Simulation summary

bilayer of α-In2Se3-type In2Te3 (fourfold side down) in AbBcA AbBcA stacking, stacking written from the bottom layer up, anion sites capitalized; r2SCAN+rVV10 (remark: not checked against measurements; rough, as the gap is nearly or fully closed; a layer's own planes slip at some shifts, so it may keep its form only by symmetry); energy relative to the AbBcA BcCaB stacking: 114.44 meV per unit cell; spacing of the atomic planes bounding the van der Waals gap: 4.224 Å; change in electrostatic potential from the bottom vacuum to the top vacuum: -1866.0 mV